Pb5CdSn2S8 (Cm)
functional: r2SCAN
average of the 6 shortest interatomic distances from the S site: 2.952 Å

Ag2HfSO6 (Fm-3m), pressurized to 5 GPa
functional: PBEsol
cell volume per atom: 10.2 Å3/atom

Ti2Fe2Rh2GaAl (P-4m2), +4.5% shear strain between [100] and [001]
functional: r2SCAN+rVV10
elastic strain energy: 11.09 meV per atom
τ: 6.088 GPa

Mg2SnZn2Te5 (I-4m2)
functional: r2SCAN
cell volume per atom: 33.7 Å3/atom